Simulation summary

Q: What does r²SCAN give for the (1 0 0) SrPt2GaAl surface (I-4m2) (8.4 Å thick)?
A: The electron work function is 3.58 eV.

Task: estimate the PBEsol result for the (1 0 0) MoCoNi2 surface (I4/mmm) (8.7 Å thick).
Answer: electron work function 4.81 eV

Task: estimate the PBEsol result for the (010) surface of HfZr2Cr2N5 (C2/m) (8.9 Å film).
Answer: electron work function 2.82 eV

Task: estimate the r²SCAN result for the (11-20) Ag4CuIn3 surface (P3m1) (7.7 Å thick).
Answer: electron work function 4.13 eV

Q: What does r²SCAN give for the (1 0 1) MgTa4Rh5 surface (P4/mmm) (11.4 Å thick)?
A: The electron work function is 4.09 eV.

Q: What does PBEsol give for the (1 1 0) Ca5Ag4Zn surface (P4/mmm) (10.3 Å thick)?
A: The electron work function is 2.91 eV.

Task: estimate the r²SCAN result for the (0 0 1) ordered Zr0.8Ti0.2C surface (I4/mmm) (11.5 Å thick).
Answer: electron work function 4.08 eV

Task: estimate the MS1 result for the (1 1 0) MgNbOsGa surface (F-43m) (19.9 Å thick).
Answer: electron work function 4.19 eV

Q: What does r2SCAN+SOC give for the (11-20) ordered Ta0.5Nb1.5CN surface (P-6m2) (6.0 Å thick)?
A: The electron work function is 4.02 eV.

Task: estimate the HSE06 result for the (010) surface of Y2PdGa2 (C2/m) (8.6 Å film).
Answer: electron work function 3.53 eV

Task: estimate the PBEsol+D3(BJ) result for a (110) film of SrCaAuAg (thickness t ≈ 8 Å).
Answer: electron work function 2.76 eV

Task: estimate the MS0 result for the (1 1 0) TaWSi4 surface (P4/mmm) (4.6 Å thick).
Answer: electron work function 4.45 eV

Task: estimate the PBEsol result for the (1 0 0) MgRu2Ge2 surface (I4/mmm) (8.4 Å thick).
Answer: electron work function 4.52 eV

Task: estimate the PBEsol result for the (1 0 0) HfPdGa2 surface (Pnma) (16.3 Å thick).
Answer: electron work function 4.35 eV

Task: estimate the mBEEF result for the (1 1 0) CrRh8 surface (I4/mmm) (11.3 Å thick).
Answer: electron work function 4.89 eV

Q: What does LDA give for the (1 0 1) V5WRu4 surface (P4/mmm) (11.7 Å thick)?
A: The electron work function is 3.85 eV.

Q: What does HSE06 give for a (11-20) film of Ta4SnC2P (film thickness ~8 Å, plane indexed on the ordered lattice)?
A: The electron work function is 4.20 eV.

Q: What does HSE06 give for the (1 1 0) HgTl surface (Pm-3m) (5.3 Å thick)?
A: The electron work function is 3.81 eV.

Task: estimate the r2SCAN+rVV10 result for the (1 1 0) RuRh2NiAl4 surface (P4mm) (4.2 Å thick).
Answer: electron work function 4.83 eV

Q: What does HSE06 give for the (1 1 0) Ag4CuIn surface (P4/mmm) (6.3 Å thick)?
A: The electron work function is 4.16 eV.

Q: What does vdW-DF-cx give for the (1 1 0) Sc3Ru2Ni surface (P4/mmm) (4.5 Å thick)?
A: The electron work function is 4.04 eV.

Task: estimate the r2SCAN+SOC result for the (1 0 0) Zr2TiN surface (Immm) (4.9 Å thick).
Answer: electron work function 2.86 eV

Task: estimate the r²SCAN result for the (010) surface of CoPt3Ni3 (Imm2) (7.2 Å film).
Answer: electron work function 5.01 eV

Task: estimate the HSE06 result for the (1 0 0) ThRh2B2C surface (I4/mmm) (3.8 Å thick).
Answer: electron work function 4.16 eV